crystal, space group, case, functional, remark, lowest principal value of the saddle's elastic dipole less the ground state's orientation average (positive if it expands the crystal) [eV], middle principal value of the saddle's elastic dipole less the ground state's orientation average (positive if it expands the crystal) [eV], highest principal value of the saddle's elastic dipole less the ground state's orientation average (positive if it expands the crystal) [eV]
wurtzite AlN, P63mc, "Ge migration by the interstitial mechanism, path: the lowest for long-range travel within one plane, charge 0", r2SCAN, a rival form or path lies close; not checked against measurements, -15.7, -1.3, 15.3